Simulation summary

According to RPBE//r²SCAN+rVV10, the etch step (*Ge)Ge(OH)3 + HF(g) → *GeH + GeF(OH)3(g) (HF breaking the last Ge-Ge back bond; once the site has reacted with 2 H2O) on Ge(100)-(2×1), with one H on each dimer atom (1.28 nm² cell) (remark: r2SCAN+rVV10 missed its lab check on barriers; may include the relief of strain in an etched pit) has a reverse barrier from the adsorbed products of 1.98 eV.
At the rev-vdW-DF2//r²SCAN+rVV10 level, the ligand transfer O* + SOCl2 → O-SOCl* + Cl*, which hands Cl to a top Ni atom (originally bonded to 5 O) on bare NiO(100) (1.38 nm² cell) (remark: not checked against measurements; a higher saddle may lie on the way; the saddle covers only a later part of the step; the saddle covers only part of the step; the saddle may be that of another motion) shows an E$_{a}$,rev of 0.07 eV.
At the RPBE level, a regular Al-O bond near the interface of SiO2 on the polar faces of Al0.25Ga0.75N (0.1 Å into the amorphous SiO2 from interface 1, the metal face, (0001), of Al0.25Ga0.75N against SiO2, total charge 0, reaction: Al-O + H2 → Al-H + H-O) (remark: one path at one site in one model; not checked against measurements) shows an activation energy of the reverse reaction of 0.04 eV.
According to r²SCAN+rVV10, the reaction SnH3* + H* → SnH2* + H2(g) (elimination from an adsorbed fragment; the group's H leaves with the other site's H) at the two atoms of one dimer (Si-SnH3 and Si-H) on otherwise H-covered Si(001)-2×1 (2.36 nm² cell) (remark: not checked against measurements; a state may be no true minimum; the path's product lies well above the lowest) has a reverse barrier from the adsorbed products of 0.09 eV.